Computed values

[LAK on r2SCAN geometries] low-density non-crystalline InGaZnO4 (mass density 4.75 g/cm³), O atom (bonded to 2 In and 1 Ga; 2.95 Å from the defect) at interstitial H (charge -1; as a hydroxyl; nearest metals Ga at 2.4 Å, Zn at 2.7 Å, In at 2.7 Å, In at 2.9 Å and Ga at 2.9 Å) (remark: such values missed their lab check; a learned potential made the glass; it may ionize in a larger cell; metals trap two of the electrons, and in HSE06 such forms are almost never as stable as charge +1; the sign means little, as η is near 1): C_Q(¹⁷O) = -4.06 MHz